Calculated properties

According to DD-PBE0 on HSE06 geometries, the Lu-W pair (Lu_Hf–W_Hf) in m-HfO2 (charge 0, spin 1/2, about C1 symmetry, nucleus: O with 1 W at 2.12 Å and 3 Hf at 2.17 to 2.27 Å, 2.12 Å from the atom with the most spin) has an isotropic hyperfine parameter a for ¹⁷O of -0.39 MHz, a ¹⁷O anisotropic hfi parameter (A∥ − a)/2 of -4.95 MHz, a C_Q(¹⁷O) of -2.39 MHz and a spin density integrated over the atom's Voronoi cell of 0.038 electrons.